When TbAlTeO6 in P312 is calculated with r2SCAN meta-GGA, the average Bader volume per Tb atom is 14.3 Å^3, the average Bader volume per Al atom is 3.2 Å^3, the average Bader volume per Te atom is 8.3 Å^3 and the average Bader volume per O atom is 13.6 Å^3.

When AgBiS2 in R-3m, no. 166 is calculated with r2SCAN meta-GGA, the single-crystal elastic constant C11 is 109 GPa, the single-crystal elastic constant C12 is 56.6 GPa, the single-crystal elastic constant C13 is 51.7 GPa, the single-crystal elastic constant C33 is 81.2 GPa, the single-crystal elastic constant C44 is 12.3 GPa and the single-crystal elastic constant C14 is -1.3 GPa.